compound & symmetry & system & functional & work function [eV] & experimental value \\
\hline
TaNb$_{3}$N$_{4}$ (100) & Imm2 & slab thickness = 7.3 Å & r²SCAN & 4.26 & - \\
alpha-MoSi2 & I4/mmm & (001) surface, 15.7 Å film & DFT-LDA & 4.68 & MoSi2 (I4/mmm): work function 4.73 eV \\